Simulation summary

Calculations on Ca3LiMg5P5S (No. 156) (gap: G0W0, wavelength: 589, thickness: 500) with r²SCAN with independent particles and G0W0's gap, at 589 nm yield a sub-direct-gap refractive index n(589 nm) of 2.57 and a birefringence at 589 nm (if below the direct band gap) of 0.034.
With DFT-PBEsol, we obtain for the (21-31) surface of W2ReC3 (P-62c) an E_surf of 4.13 J/m^2.
Calculations on Au2CuO4 (No. 88) with r²SCAN+U yield a crystallographic density D_x of 8.15 g/cm^3 and a formation energy with respect to competing phases of 60 meV/atom.
With HSE06, with a core hole, we obtain for Al6Ca6Ga6Hf6La6O48SbSc (No. 1) a maximum O 1s XPS binding-energy difference ΔBE between sites (HSE06) of 1.35 eV.
With Meep, on PBEsol, we obtain for CNRe2W2 (No. 187) (gap: HSE06, wavelength: 365, period: 100, width: 30, height: 150) an extinction ratio of the wire grid at 365 nm of 56.4 dB and a transmittance of the wire-grid polariser at a wavelength of 365 nm of 57 %.
With DFT-r2SCAN, we obtain for the (02-21) surface of L11 PtCu (R-3m) a workfunction of 5.17 eV.
With r²SCAN+U, we obtain for BaHfSe3 (No. 194) a formation energy of -1.86 eV/atom.
Calculations on cadmium silicon phosphide chalcopyrite with DFT-HSE06 yield a computed smallest direct gap of 2.01 eV and a computed E_g (with SOC) of 2.00 eV. As measured, CdSiP2 (I-42d) has a smallest direct gap of 2.71 eV (chalcopyrite, 90 K, thermoreflectance) and a band gap of 2.1 eV (chalcopyrite, 77 K, pseudodirect).
Calculations on HgS4Se4Zn7 (No. 111) with DFT-r2SCAN yield a G of 29 GPa and a Young's modulus (Y) of 76 GPa.
With Boltzmann equation in PET-OMat, on a structure that the potential relaxed and DFT didn't, we obtain for Mg2O6SbV (No. 146) (temperature: 300, grain: 50) an average κ_L at 300 K (MLIP, BTE) of 6.66 W/(m·K), a largest principal value of the lattice thermal conductivity tensor at 300 K (machine learning interatomic potential, phonon BTE) of 6.82 W/(m·K), a lattice contribution to the thermal conductivity at 300 K, minimized over direction (Boltzmann equation, ML interatomic potential) of 6.58 W/(m·K), a ratio of largest to smallest principal lattice thermal conductivity at 300 K from the phonon Boltzmann equation with a machine-learnt potential of 1.04, a direction-averaged LTC in the isotopically pure limit at 300 K (MLP-based phonon BTE) of 6.70 W/(m·K) and an average phonon linewidth-to-frequency ratio at 300 K from the Boltzmann transport equation with a machine-learned interatomic potential of 1.76 %.
Calculations on the (112) facet of Ni2O15V8 (No. 15) with DFT-r2SCAN yield an E_surf of 1.38 J/m^2.
With DFT-r2SCAN, we obtain for PON (phosphorus oxynitride) (No. 9) a computed VBM–CBM gap of 5.75 eV.
Calculations on Ir4OsPtSb6Ta3Y3 (No. 189) with r²SCAN, with independent particles yield a film extinction coefficient at 365 nm of 2.63 and a film refractive index at 365 nm of 3.44.
Calculations on As3Ga7GeS4 (No. 6) (wavelength: 530, thickness: 600, diameter: 10, bias: 0.5, gap: HSE06, bands: semilocal) with HSE06, with r²SCAN's spin-orbit correction yield a computed photodiode band gap of 1.41 eV.
Calculations on Cu2O3 (dicopper trioxide) (No. 43) with r²SCAN+U yield a magnetization M of 0.00 μ_B/atom.
Calculations on CsF8OP (No. 2) with r²SCAN+rVV10 yield a crystallographic density D_x of 3.33 g/cm^3, a formation energy with respect to competing phases of 34 meV/atom and a cohesive energy (E_coh) of 3.54 eV/atom.
Calculations on ZrTeSe2 (Pnma) with DFT-HSE06 yield a computed smallest direct gap of 0.78 eV and a computed E_g (with SOC) of 0.55 eV.
Calculations on TaNbMo2C2N2 (P3m1) with DFT-r2SCAN yield a magnetization M of 0.00 μ_B/atom.
Calculations on the (001) facet of B4O12Si3 (No. 5) with r²SCAN+rVV10 yield an IP of 8.25 eV.
Calculations on Cl6Co3O8Pt4 (No. 147) with r²SCAN+U+rVV10 yield a formation energy of -0.80 eV/atom.
With DFT-r2SCAN, we obtain for NaMo2O4 (P-1) a magnetization M of 0.00 μ_B/atom.
With perturbation theory (r²SCAN), we obtain for As2Mg2Se3Te2 (No. 164) (temperature: 600, bands: hse06, carriers: electrons, doping: 19) an electronic contribution to the dielectric constant as entered in AMSET of 14.9.
With the bands' velocities (r²SCAN, with PBEsol's spin-orbit correction), we obtain for Y3Sb2Te (Immm) (spin-orbit: if heavy) an intraband plasma energy at the r2SCAN level of 3.87 eV.
Calculations on ISSc (No. 59) with r²SCAN+rVV10 yield a magnetization M of 0.00 μ_B/atom.